Compound	Case	Functional	Remark	Result
SiH3 overlayer on Mo(111)	1.2 nm² cell	optB88-vdW//rev-vdW-DF2	a forced packing, past saturation	mean formation energy per adsorbate (6.7 per nm², against SiH4(g) and H2(g)) -2.21 eV
an adlayer of atomic C on Ni(111)	0.85 nm² cell	rev-vdW-DF2	not checked against measurements; the surface itself rearranges; may be far too high, as forms that rebuild the surface were set aside; the thin slab's top layer has slid	mean formation energy per adsorbate (13.0 per nm², against CH4(g) and H2(g)) 1.81 eV
an adlayer of atomic P on Si-terminated tetragonal MoSi2(112)	1.24 nm² cell	r²SCAN+rVV10//rev-vdW-DF2	not checked against measurements	mean formation energy per adsorbate (0.8 per nm², against PH3(g) and H2(g)) -1.16 eV; mean formation energy per adsorbate (2.4 per nm², against PH3(g) and H2(g)) -1.17 eV; mean formation energy per adsorbate (4.8 per nm², against PH3(g) and H2(g)) -0.89 eV
N-covered Rh(211) surface (atomic N adlayer)	1.07 nm² cell	rev-vdW-DF2	the surface itself rearranges; at best metastable in rev-vdW-DF2	mean formation energy per adsorbate (16.9 per nm², against N2(g)) 0.58 eV
fluorine adatom layer on the silicon-terminated TaSi2(10-12) surface	1.53 nm² cell	r²SCAN+rVV10//rev-vdW-DF2	not checked against measurements; the surface itself rearranges; at best metastable in rev-vdW-DF2; lies above a mixture of thinner and denser layers in rev-vdW-DF2	mean formation energy per adsorbate (13.8 per nm², against F2(g)) -4.09 eV
an adlayer of atomic Co on Co/Si-terminated CoSi2(110)	1.21 nm² cell	optB88-vdW//rev-vdW-DF2	not checked against measurements; the surface itself rearranges; lies above a mixture of thinner and denser layers in rev-vdW-DF2; may be far too high, as forms that rebuild the surface were set aside	mean formation energy per adsorbate (19.8 per nm², against Co(s)) 0.25 eV
CH3CH(CH3)O adlayer on Al-terminated Al3Ti(110)	1.4 nm² cell	RPBE//rev-vdW-DF2	not checked against measurements	mean formation energy per adsorbate (0.7 per nm², against CH4(g), H2O(g) and H2(g)) 1.75 eV; mean formation energy per adsorbate (1.4 per nm², against CH4(g), H2O(g) and H2(g)) 1.78 eV; mean formation energy per adsorbate (2.9 per nm², against CH4(g), H2O(g) and H2(g)) 1.87 eV; mean formation energy per adsorbate (3.6 per nm², against CH4(g), H2O(g) and H2(g)) 1.92 eV; mean formation energy per adsorbate (4.3 per nm², against CH4(g), H2O(g) and H2(g)) 2.10 eV; mean formation energy per adsorbate (5.0 per nm², against CH4(g), H2O(g) and H2(g)) 2.43 eV
an adlayer of ScCp on Al/Sc-terminated Al3Sc(111)	2.03 nm² cell	optB88-vdW//rev-vdW-DF2	not checked against measurements	mean formation energy per adsorbate (3.4 per nm², against Sc(s), CH4(g) and H2(g)) 3.48 eV; mean formation energy per adsorbate (3.9 per nm², against Sc(s), CH4(g) and H2(g)) 3.58 eV; mean formation energy per adsorbate (4.4 per nm², against Sc(s), CH4(g) and H2(g)) 3.66 eV
layer of Br atoms adsorbed on Sc/Si-terminated ScSi(010) (lattice constants c < a < b)	1.16 nm² cell	r²SCAN+rVV10//rev-vdW-DF2	not checked against measurements; the surface itself rearranges; at best metastable in rev-vdW-DF2; the program warned about an electronic state	mean formation energy per adsorbate (10.3 per nm², against Br2(g)) -2.12 eV
adlayer of NiCp on Si-terminated NiSi2(111)	1.54 nm² cell	optB88-vdW//rev-vdW-DF2	not checked against measurements; the surface itself rearranges; at best metastable in rev-vdW-DF2	mean formation energy per adsorbate (5.2 per nm², against Ni(s), CH4(g) and H2(g)) 5.74 eV
adlayer of NiCp on Al/Ni-terminated NiAl(110)	1.64 nm² cell	RPBE//rev-vdW-DF2	not checked against measurements	mean formation energy per adsorbate (0.6 per nm², against Ni(s), CH4(g) and H2(g)) 6.15 eV; mean formation energy per adsorbate (1.2 per nm², against Ni(s), CH4(g) and H2(g)) 6.18 eV; mean formation energy per adsorbate (1.8 per nm², against Ni(s), CH4(g) and H2(g)) 6.26 eV; mean formation energy per adsorbate (2.4 per nm², against Ni(s), CH4(g) and H2(g)) 6.31 eV; mean formation energy per adsorbate (3.0 per nm², against Ni(s), CH4(g) and H2(g)) 6.61 eV; mean formation energy per adsorbate (3.7 per nm², against Ni(s), CH4(g) and H2(g)) 6.93 eV
Si* on Si-terminated Mo5Si3(110)	1.01 nm² cell	rev-vdW-DF2	not checked against measurements	mean formation energy per adsorbate (1.0 per nm², against SiH4(g) and H2(g)) -0.01 eV; mean formation energy per adsorbate (4.0 per nm², against SiH4(g) and H2(g)) -0.35 eV; mean formation energy per adsorbate (6.0 per nm², against SiH4(g) and H2(g)) -0.36 eV; mean formation energy per adsorbate (8.0 per nm², against SiH4(g) and H2(g)) -0.30 eV; mean formation energy per adsorbate (11.9 per nm², against SiH4(g) and H2(g)) -0.24 eV; mean formation energy per adsorbate (13.9 per nm², against SiH4(g) and H2(g)) -0.20 eV
CH adlayer on the Ni-terminated δ-Ni2Si(100) surface (lattice parameters b < a < c)	1.05 nm² cell	rev-vdW-DF2	not checked against measurements; the surface itself rearranges; at best metastable in rev-vdW-DF2	mean formation energy per adsorbate (9.6 per nm², against CH4(g) and H2(g)) 2.06 eV
adlayer of OH on Si-terminated PtSi(011) (axes b < a < c)	1.58 nm² cell	optB88-vdW//rev-vdW-DF2	not checked against measurements; lies above a mixture of thinner and denser layers in rev-vdW-DF2	mean formation energy per adsorbate (2.5 per nm², against H2O(g) and H2(g)) -1.55 eV
adlayer of atomic N on N-terminated ε-TaN(10-11)	1.12 nm² cell	optB88-vdW//rev-vdW-DF2	not checked against measurements; the surface itself rearranges; a forced packing, past saturation	mean formation energy per adsorbate (11.6 per nm², against N2(g)) 0.45 eV
an adlayer of atomic O on Ru(10-15)	1.35 nm² cell	RPBE//rev-vdW-DF2	the surface itself rearranges	mean formation energy per adsorbate (21.4 per nm², against O2(g)) -1.27 eV
an adlayer of TiCp on Si-terminated C49-TiSi2(021) (axes a < c < b)	1.36 nm² cell	RPBE//rev-vdW-DF2	not checked against measurements; at best metastable in rev-vdW-DF2; a forced packing, past saturation	mean formation energy per adsorbate (5.2 per nm², against Ti(s), CH4(g) and H2(g)) 6.25 eV
O-covered Pt(111) surface (atomic O adlayer)	1.29 nm² cell	rev-vdW-DF2	lies above a mixture of thinner and denser layers in rev-vdW-DF2	mean formation energy per adsorbate (12.4 per nm², against O2(g)) -0.54 eV; mean formation energy per adsorbate (13.2 per nm², against O2(g)) -0.46 eV
layer of F adatoms on the Si-terminated TiSi(210) surface (b < c < a setting)	0.97 nm² cell	RPBE//rev-vdW-DF2	not checked against measurements; the surface itself rearranges; at best metastable in rev-vdW-DF2; may be far too high, as forms that rebuild the surface were set aside	mean formation energy per adsorbate (18.5 per nm², against F2(g)) -3.12 eV
overlayer of C atoms on the mixed Ni/Si termination of NiSi(010) (axes chosen so that b < a < c)	1.16 nm² cell	r²SCAN+rVV10//rev-vdW-DF2	not checked against measurements; the surface itself rearranges; at best metastable in rev-vdW-DF2	mean formation energy per adsorbate (12.1 per nm², against CH4(g) and H2(g)) 2.67 eV; mean formation energy per adsorbate (13.9 per nm², against CH4(g) and H2(g)) 2.83 eV
adlayer of atomic Ru on Ru/Si-terminated CsCl-type RuSi(110)	0.97 nm² cell	RPBE//rev-vdW-DF2	not checked against measurements; the surface itself rearranges; lies above a mixture of thinner and denser layers in rev-vdW-DF2	mean formation energy per adsorbate (12.3 per nm², against Ru(s)) 0.80 eV
an adlayer of atomic O on Al/Ir-terminated IrAl(110)	1.02 nm² cell	optB88-vdW//rev-vdW-DF2	not checked against measurements; the surface itself rearranges	mean formation energy per adsorbate (8.8 per nm², against O2(g)) -3.06 eV; mean formation energy per adsorbate (9.8 per nm², against O2(g)) -3.00 eV; mean formation energy per adsorbate (11.7 per nm², against O2(g)) -2.88 eV; mean formation energy per adsorbate (13.7 per nm², against O2(g)) -2.79 eV; mean formation energy per adsorbate (15.6 per nm², against O2(g)) -2.70 eV
adlayer of ZrCp on Si-terminated ZrSi2(021) (axes c < a < b)	0.92 nm² cell	r²SCAN+rVV10//rev-vdW-DF2	not checked against measurements	mean formation energy per adsorbate (1.1 per nm², against Zr(s), CH4(g) and H2(g)) 3.21 eV; mean formation energy per adsorbate (2.2 per nm², against Zr(s), CH4(g) and H2(g)) 3.45 eV; mean formation energy per adsorbate (3.3 per nm², against Zr(s), CH4(g) and H2(g)) 3.71 eV; mean formation energy per adsorbate (4.4 per nm², against Zr(s), CH4(g) and H2(g)) 4.08 eV
an adlayer of Al(CH3) on Al-terminated Al3Ta(110)	1.4 nm² cell	r²SCAN+rVV10//rev-vdW-DF2	not checked against measurements	mean formation energy per adsorbate (12.2 per nm², against Al(s), CH4(g) and H2(g)) 0.73 eV